Computed values

A neutral Ru-site vacancy in ZrRuAu₂ (P4/mmm) (32-atom supercell, referenced to the pure elements) was studied in WC (remark: doubtful: it includes the strain energy of another functional's geometry), where its formation energy equals 1.80 eV. A neutral Zr-on-Ga antisite defect in ZrCuGa (F4̄3m) (48-atom supercell, referenced to the pure elements) was studied in HSE (remark: doubtful: it includes the strain energy of another functional's geometry), where its formation energy equals 4.37 eV. Within rVV10, a neutral W-on-Se antisite defect (site 5 of 6) in TaW₃S₂Se₆ (Pm) (24-atom supercell, referenced to the pure elements) is found to have a formation energy of 5.15 eV. A neutral As-on-In antisite defect (site 6 of 6) in In₆NAs₅ (P3m1) (36-atom supercell, referenced to the pure elements) was studied in PET-OMAD-S (machine-learned potential), where its formation energy equals 1.38 eV. A neutral Ta-on-Nb antisite defect (site 3 of 4) in ordered Ta₀.₅Nb₀.₅As₀.₁₂₅P₀.₈₇₅ (Cm) (32-atom supercell, referenced to the pure elements) was studied in WC (remark: doubtful: it includes the strain energy of another functional's geometry), where its formation energy equals 0.16 eV. Within GGA-PBEsol, a neutral C-site vacancy (next to 2 Mo and 4 Ta) in Ta₂Mo₄C₃ (C2/m) (27-atom supercell, referenced to the pure elements) is found to have a formation energy of 2.13 eV. Within BEEF-vdW, a neutral Te vacancy in a sheet of Ti2SiAsTe2 (24-atom cell, from the pure elements) (remark: doubtful: it includes the strain energy of another functional's geometry) is found to have a formation energy of 2.25 eV. A neutral Ga-site vacancy (5-fold site) in Y₂AuCu₄Ga₃ (P4̄m2) (30-atom supercell, referenced to the pure elements) was studied in PET-MAD-S 1.6 (machine-learned potential), where its formation energy equals 1.54 eV. Within PET-OMAD-S (machine-learned potential), a neutral Cu self-interstitial in Ca₄Cu₃Zn (Pmm2) (32-atom supercell, referenced to the pure elements) is found to have a formation energy of 0.76 eV. A neutral Ga-on-In antisite defect (5-fold site) in ordered CaZn₂In₁.₅Ga₀.₅ (P4̄m2) (30-atom supercell, referenced to the pure elements) was studied in optPBE-vdW (remark: doubtful: it includes the strain energy of another functional's geometry), where its formation energy equals -0.47 eV. Within r²SCAN, a neutral Mn-on-Au antisite defect (site 6 of 7) in MnAu₁₄Ge (Amm2) (32-atom supercell, referenced to the pure elements) is found to have a formation energy of -0.89 eV. A neutral Ti self-interstitial in Ti₄CuSi₄ (C2/m) (27-atom supercell, referenced to the pure elements) was studied in HSE (remark: doubtful: it includes the strain energy of another functional's geometry), where its formation energy equals 3.02 eV. A neutral K-site vacancy in KCu₂TaSe₄ (Pm) (32-atom supercell, referenced to the pure elements) was studied in HSE (remark: doubtful: it includes the strain energy of another functional's geometry), where its formation energy equals 3.43 eV. Within HSE, a neutral Ge-site vacancy in Sr₂SnGe₂ (P4/mbm) (30-atom supercell, referenced to the pure elements) (remark: doubtful: it includes the strain energy of another functional's geometry) is found to have a formation energy of 0.51 eV. A neutral Zr vacancy in ZrTiGeSi3 (C2221) (36-atom cell, from the pure elements) was studied in HSE (remark: doubtful: it includes the strain energy of another functional's geometry), where its formation energy equals 4.29 eV. Within GGA-PBEsol, a neutral Ge-on-Si antisite defect (next to 1 Ge, 1 Mo, 4 Si and 4 W) in ordered W₀.₂₅Mo₀.₇₅Ge₁.₂₅Si₀.₇₅ (P4mm) (48-atom supercell, referenced to the pure elements) is found to have a formation energy of 0.66 eV. A neutral Rh-site vacancy (site 1 of 4) in SrLa₃Rh₈ (R3m) (36-atom supercell, referenced to the pure elements) was studied in SevenNet-0 (machine-learned potential), where its formation energy equals 1.62 eV. A neutral Ni-site vacancy (12-fold site) in Ni₂CuAl₅ (R3m) (32-atom supercell, referenced to the pure elements) was studied in MACE-MPA-0 (machine-learned potential), where its formation energy equals 1.20 eV. A neutral Hf vacancy (site 2 of 2) in Hf3PtSe8 (P-3m1) (36-atom cell, from the pure elements) was studied in r2SCAN+D3(BJ), where its formation energy equals 8.27 eV. A neutral In self-interstitial in In₃Al₂NP₄ (Cm) (30-atom supercell, referenced to the pure elements) was studied in HSE (remark: doubtful: it includes the strain energy of another functional's geometry), where its formation energy equals 3.61 eV. A neutral Mg-site vacancy in MgAgF₄ (P2₁/c) (24-atom supercell, referenced to the pure elements) was studied in HSE (remark: doubtful: it includes the strain energy of another functional's geometry), where its formation energy equals 9.60 eV. A neutral Cu-site vacancy in K₃Cu₃P₂ (R3̄m) (32-atom supercell, referenced to the pure elements) was studied in PET-OMat-S (machine-learned potential), where its formation energy equals 0.77 eV. A neutral Cd self-interstitial in Cd₄Zn₂S₃Te₃ (P3m1) (36-atom supercell, referenced to the pure elements) was studied in HSE (remark: doubtful: it includes the strain energy of another functional's geometry), where its formation energy equals 2.28 eV. A neutral Ba vacancy in BaPdTe (P63/mmc) (24-atom cell, from the pure elements) was studied in SOGGA, where its formation energy equals 3.77 eV.